First-principles data

Within PET-MAD-S 1.6 (machine-learned potential), Ba<sub>8</sub>Ca (I4/mmm, tetragonal) is found to have an energy of formation of 0.03 eV per atom.
InGa<sub>4</sub>PAs<sub>4</sub> (R3m, rhombohedral) was studied in HSE06, where its energy of formation equals -0.42 eV per atom.
Within PBEsol, Pt<sub>4</sub>CoNiCu<sub>8</sub> (P2/m, monoclinic) is found to have an energy of formation of -0.03 eV per atom.
Zr<sub>2</sub>Co<sub>3</sub>Si<sub>4</sub> (Cmce, orthorhombic) was studied in r²SCAN, where its energy of formation equals -0.74 eV per atom.
CaPb<sub>2</sub>O<sub>5</sub> (P-1, triclinic) was studied in r²SCAN, where its energy of formation equals -1.59 eV per atom.
C14 MgIr<sub>2</sub> was studied in PBEsol, where its energy of formation equals -0.23 eV per atom.
Within HSE06, Ag3Te2 (P-421m) (remark: doubtful: it includes the strain energy of another functional's geometry) is found to have an energy of formation of -0.10 eV per atom.
Zr<sub>2</sub>TiSi<sub>2</sub> (P4/mbm, tetragonal) was studied in r²SCAN, where its energy of formation equals -0.90 eV per atom.
Within LAK, Pt<sub>3</sub>TiNi<sub>2</sub>Al<sub>9</sub> (R3, rhombohedral) (remark: doubtful: it includes the strain energy of another functional's geometry) is found to have an energy of formation of -0.64 eV per atom.
RbKAg<sub>2</sub>Te<sub>2</sub> (P-3m1, trigonal) was studied in MACE-MPA-0 (machine-learned potential), where its energy of formation equals -0.68 eV per atom.
Within r2SCAN+D3(BJ), a two-dimensional (2D) nanosheet of tetragonal H<sub>4</sub>NBr (1 layer thick) is found to have an energy of formation of -0.59 eV per atom.
USbTe (P4/nmm) was studied in MACE-MPA-0 (machine-learned potential), where its energy of formation equals -0.56 eV per atom.
Ti<sub>2</sub>TaMn<sub>3</sub> (P4/mmm, tetragonal) was studied in PBEsol, where its energy of formation equals -0.30 eV per atom.
Within PBEsol, NiPd<sub>3</sub>Si<sub>4</sub> (I4mm, tetragonal) is found to have an energy of formation of -0.55 eV per atom.
Within r²SCAN, Au<sub>3</sub>CuIn (Pmmn, orthorhombic) is found to have an energy of formation of -0.09 eV per atom.
In<sub>2</sub>ZrF<sub>6</sub> (P-3m1, trigonal) was studied in rVV10, where its energy of formation equals -2.96 eV per atom.